{"compound": "tetragonal Al1 Cu2 In1 Te4", "space_group": "I-4", "method": "OFR2", "remark": "doubtful: it includes the strain energy of another functional's geometry", "formation energy from the elements [eV per atom]": -0.33}
{"compound": "trigonal Ag2 La1 Sb2 Sr1", "space_group": "P-3m1", "method": "OFR2", "formation energy from the elements [eV per atom]": -0.82}
{"compound": "tetragonal Ag2 Al2 La1", "space_group": "I4/mmm", "method": "r2SCAN+SOC", "formation energy from the elements [eV per atom]": -0.38}
{"compound": "rhombohedral Co1 Ge2 Ni1 Si2", "space_group": "R-3m", "method": "HSE06 hybrid DFT", "formation energy from the elements [eV per atom]": -0.22}
{"compound": "hexagonal Hf3 N1", "space_group": "P6322", "method": "revTPSS", "remark": "doubtful: it includes the strain energy of another functional's geometry", "formation energy from the elements [eV per atom]": -1.02}
{"compound": "tetragonal Bi1 Mg1 Rb1", "space_group": "P4/nmm", "method": "DFT-LDA", "formation energy from the elements [eV per atom]": -0.54}
{"compound": "tetragonal Ge3 Si1 Ta8", "space_group": "P422", "method": "TM", "formation energy from the elements [eV per atom]": -0.48}
{"compound": "CsY2TlSe4", "space_group": "P-6m2", "method": "DFT (PBEsol)", "formation energy from the elements [eV per atom]": -1.57}
{"compound": "tetragonal Rh1 W4", "space_group": "I4/m", "method": "DFT (PBEsol)", "formation energy from the elements [eV per atom]": 0.15}
{"compound": "orthorhombic Pt1 Rh3", "space_group": "Cmmm", "method": "r2SCAN+D3(BJ)-ATM+SOC", "formation energy from the elements [eV per atom]": -0.01}
{"compound": "Ca3BN3", "space_group": "P4/mmm", "method": "DFT (PBEsol)", "formation energy from the elements [eV per atom]": -1.16}
{"compound": "tetragonal Au1 Ga1 Y1 Zn2", "space_group": "I-4m2", "method": "r2SCAN meta-GGA", "formation energy from the elements [eV per atom]": -0.50}
{"compound": "orthorhombic Au5 Cr1", "space_group": "Cmmm", "method": "DFT-LDA", "remark": "doubtful: it includes the strain energy of another functional's geometry", "formation energy from the elements [eV per atom]": 0.14}
{"compound": "YMgAl", "space_group": "Imma", "method": "AM05", "formation energy from the elements [eV per atom]": -0.28}
{"compound": "cubic Ge1 Si7", "space_group": "P-43m", "method": "r2SCAN meta-GGA", "formation energy from the elements [eV per atom]": 0.00}
{"compound": "trigonal Al1 Ga4 P6 Sc1", "space_group": "P3m1", "method": "OFR2", "formation energy from the elements [eV per atom]": -0.57}
{"compound": "rhombohedral Ga2 In2 S1 Se3", "space_group": "R3m", "method": "optB86b-vdW", "remark": "doubtful: it includes the strain energy of another functional's geometry", "formation energy from the elements [eV per atom]": -0.52}
{"compound": "tetragonal Al1 In1 Y1 Zr1", "space_group": "P4mm", "method": "r2SCAN meta-GGA", "formation energy from the elements [eV per atom]": -0.40}
{"compound": "rhombohedral Ca2 La1 O6 Ta1", "space_group": "R-3", "method": "HSE06 hybrid DFT", "formation energy from the elements [eV per atom]": -3.19}
{"compound": "trigonal Pt1 S2 Se4 V2", "space_group": "P3m1", "method": "r2SCAN+rVV10", "formation energy from the elements [eV per atom]": -0.74}
{"compound": "orthorhombic Al2 Rh1 Ru2 Ti1", "space_group": "Cmmm", "method": "r2SCAN+SOC", "formation energy from the elements [eV per atom]": -0.93}
{"compound": "trigonal Ag1 Au2 Sr1 Zn2", "space_group": "P-3m1", "method": "rSCAN", "remark": "doubtful: it includes the strain energy of another functional's geometry", "formation energy from the elements [eV per atom]": -0.44}
{"compound": "hexagonal C2 Nb4 P1 Sn1", "space_group": "P-6m2", "method": "DFT (PBEsol)", "formation energy from the elements [eV per atom]": -0.73}
{"compound": "rhombohedral Ag1 Rh1 S2", "space_group": "R-3m", "method": "r2SCAN meta-GGA", "formation energy from the elements [eV per atom]": -0.47}